First-principles data

1. corundum (Al₂O₃), As_{Al} defect, total magnetic moment 0 μB for q = 0 and 1 μB for q = -1: r2SCAN meta-GGA mass-weighted displacement ΔQ between the charge states (0/-1) 4.70 amu^½ Å, largest displacement of an atom between the charge states (0/-1) 0.51 Å
2. cassiterite (SnO₂), S_{O} defect, total magnetic moment 1 μB for q = +1 and 0 μB for q = 0: DD-r2SCAN (remark: one charge is never the lowest (negative U)) mass-weighted displacement ΔQ between the charge states (+1/0) 2.90 amu^½ Å, largest displacement of an atom between the charge states (+1/0) 0.30 Å
3. bixbyite In2O3 (Ia-3), Se on O's site, net spin 1 μB at charge +3 and 0 μB at charge +2, in a metastable form at charge +3: HSE06 hybrid DFT (remark: it has rearranged away from the named sites; one charge is never the lowest (negative U)) mass-weighted displacement ΔQ between the charge states (+3/+2) 2.99 amu^½ Å, largest displacement of an atom between the charge states (+3/+2) 0.23 Å
4. wurtzite AlN, Ta_{Al} defect, total magnetic moment 2 μB for q = 0 and 3 μB for q = -1: DD-r2SCAN mass-weighted displacement ΔQ between the charge states (0/-1) 5.10 amu^½ Å, largest displacement of an atom between the charge states (0/-1) 0.34 Å
5. monoclinic HfO₂, nearest-neighbor Si_{Hf}–V_{O} pair, O sublattice position coordinated by 3 Hf atoms, mean separation 2.08 Å, total spin magnetization 0 μB (charge state -2), 1 μB (charge state -3), metastable state of the -2 defect: HSE06 hybrid DFT (remark: it has rearranged away from the named sites; one charge is never the lowest (negative U)) mass-weighted displacement ΔQ between the charge states (-2/-3) 4.55 amu^½ Å, largest displacement of an atom between the charge states (-2/-3) 0.49 Å
6. Ga vacancy near the interface between Al₂O₃ and As-terminated In₀.₅Ga₀.₅As(001), interface 2 (lower, As-terminated In₀.₅Ga₀.₅As (001) vs Al₂O₃), 2.4 Å into In₀.₅Ga₀.₅As, site with 4 As bonds: HSE06 hybrid DFT (remark: one site in one model; one charge is only metastable; the defect moves or rebonds away from this site; not converged with the cell's size; this method missed its lab check; includes rebonding) mass-weighted displacement ΔQ between the charge states (+1/-1) 37.1 amu^½ Å
7. 4H-SiC, nearest-neighbor Cᵢ–Oᵢ pair, total spin moment of 0 μB in the 0 charge state and 1 μB in the -1 charge state, with a metastable structure in the 0 charge state: HISS mass-weighted displacement ΔQ between the charge states (0/-1) 0.81 amu^½ Å, largest displacement of an atom between the charge states (0/-1) 0.07 Å
8. α-quartz GeO2 (P3121), Al on Ge's site, net spin 2 μB at charge +1 and 1 μB at charge 0, in a metastable form at charge +1: HSE06 hybrid DFT mass-weighted displacement ΔQ between the charge states (+1/0) 3.76 amu^½ Å, largest displacement of an atom between the charge states (+1/0) 0.27 Å
9. wurtzite GaN (P63mc), B on Ga's site next to Be on Ga's site, net spin 1 μB at charge 0 and 0 μB at charge -1: r2SCAN meta-GGA (remark: the pair isn't bound at some charges) mass-weighted displacement ΔQ between the charge states (0/-1) 2.57 amu^½ Å, largest displacement of an atom between the charge states (0/-1) 0.46 Å
10. monoclinic ZrO2 (P21/c), Cu on Zr's site, net spin 3 μB at charge +2 and 2 μB at charge +1: HISS (remark: the same atoms are lower as another defect; the spin is unsure) mass-weighted displacement ΔQ between the charge states (+2/+1) 2.79 amu^½ Å, largest displacement of an atom between the charge states (+2/+1) 0.16 Å
11. beta-Si₃N₄ (P6₃/m), nearest-neighbor Hf_{Si}–V_{N} pair, at the N site with 3 Si neighbors (average distance 1.74 Å), spin moment 1 μB in the -2 charge state and 0 μB in the -3 charge state: HISS mass-weighted displacement ΔQ between the charge states (-2/-3) 2.15 amu^½ Å, largest displacement of an atom between the charge states (-2/-3) 0.34 Å
12. monoclinic Ga₂O₃, Na_{Ga} defect, at the Ga site with 6 O neighbors (average distance 2.00 Å), spin moment 1 μB in the -1 charge state and 0 μB in the -2 charge state: HISS mass-weighted displacement ΔQ between the charge states (-1/-2) 2.83 amu^½ Å, largest displacement of an atom between the charge states (-1/-2) 0.21 Å
13. alpha-quartz SiO2 (P3221), Hf on Si's site next to interstitial F, net spin 0 μB at charge +1 and 1 μB at charge 0, in a metastable form at charge 0: DD-r2SCAN (remark: it has rearranged away from the named sites; the same atoms are lower as another defect) mass-weighted displacement ΔQ between the charge states (+1/0) 19.65 amu^½ Å, largest displacement of an atom between the charge states (+1/0) 1.36 Å
14. hexagonal La2O3 (P-3m1), C on O's site, net spin 0 μB at charge +6 and 1 μB at charge +5, in a metastable form at charge +6: HISS (remark: one charge is never the lowest (negative U); an unsure charge correction) mass-weighted displacement ΔQ between the charge states (+6/+5) 3.14 amu^½ Å, largest displacement of an atom between the charge states (+6/+5) 0.38 Å
15. diamond-cubic Ge (Fd-3m), Si on Ge's site next to a vacancy of Ge, net spin 1 μB at charge -1 and 2 μB at charge -2: DD-r2SCAN (remark: the spin is unsure; the pair isn't bound at some charges) mass-weighted displacement ΔQ between the charge states (-1/-2) 1.92 amu^½ Å, largest displacement of an atom between the charge states (-1/-2) 0.10 Å
16. h-BN, Hᵢ defect, total magnetic moment 0 μB for q = +1 and 1 μB for q = 0: DD-r2SCAN (remark: one charge is never the lowest (negative U)) mass-weighted displacement ΔQ between the charge states (+1/0) 2.14 amu^½ Å, largest displacement of an atom between the charge states (+1/0) 0.58 Å
17. c-Si, nearest-neighbor Ge_{Si}–Clᵢ pair, total magnetic moment 0 μB for q = +1 and 1 μB for q = 0: HISS (remark: the pair isn't bound at some charges) mass-weighted displacement ΔQ between the charge states (+1/0) 3.84 amu^½ Å, largest displacement of an atom between the charge states (+1/0) 0.54 Å
18. wurtzite BeO (P6₃mc), V_{O} defect, total magnetic moment 1 μB for q = +1 and 0 μB for q = 0: DD-r2SCAN mass-weighted displacement ΔQ between the charge states (+1/0) 1.44 amu^½ Å, largest displacement of an atom between the charge states (+1/0) 0.27 Å
19. ordered Hf₀.₅Zr₀.₅O₂ (Pc), S_{O} defect, on the O sublattice with 1 Hf and 2 Zr neighbours, average bond length 2.11 Å, total magnetization 0 μB for q = 0 and 1 μB for q = -1, in a metastable structure at q = 0: DD-r2SCAN mass-weighted displacement ΔQ between the charge states (0/-1) 1.99 amu^½ Å, largest displacement of an atom between the charge states (0/-1) 0.18 Å
20. Ge on Hf's site near the interface of monoclinic HfO2(001) on amorphous SiO2, 0.5 Å into the monoclinic HfO2 from interface 2, at a site bonded to 7 O: HSE06 hybrid DFT (remark: one site in one model; involves a charge at which the stack's own anions bond to each other; this method missed its lab check; includes rebonding) mass-weighted displacement ΔQ between the charge states (+2/0) 9.1 amu^½ Å
21. 2H-WS₂ (P6₃/mmc), V_{W} defect, total magnetic moment 2 μB for q = -2 and 1 μB for q = -3: DD-r2SCAN (remark: the spin is unsure; an unsure charge correction) mass-weighted displacement ΔQ between the charge states (-2/-3) 1.38 amu^½ Å, largest displacement of an atom between the charge states (-2/-3) 0.05 Å
22. ZnGaInO₄ (P2/m), nearest-neighbor Sn_{Ga}–V_{In} pair, ordered cation arrangement, at the In site with 6 O nearest neighbours, mean distance 2.19 Å, net magnetization 2 μB in charge state +2 and 1 μB in charge state +1: DD-r2SCAN (remark: the same atoms are lower as another defect) mass-weighted displacement ΔQ between the charge states (+2/+1) 3.06 amu^½ Å, largest displacement of an atom between the charge states (+2/+1) 0.20 Å
23. phosphorus vacancy near the heterointerface of pseudomorphic In₀.₅Ga₀.₅P grown on GaAs(001), 6.3 Å deep in In₀.₅Ga₀.₅P from interface 1, site coordinated by 2 Ga and 2 In: HSE06 hybrid DFT (remark: one site in one model; this method missed its lab check; includes rebonding) mass-weighted displacement ΔQ between the charge states (+1/-1) 13.4 amu^½ Å
24. oxygen vacancy near the Al₂O₃/Ge(001) interface, 0.6 Å into amorphous Al₂O₃ from interface 2, the lower Ge(001) face against Al₂O₃, site bonded to 1 Al + 2 Ge: HSE06 hybrid DFT (remark: one site in one model; one charge is only metastable; includes a wider rearrangement of the stack; not converged with the cell's size; this method missed its lab check; includes rebonding) mass-weighted displacement ΔQ between the charge states (0/-2) 17.1 amu^½ Å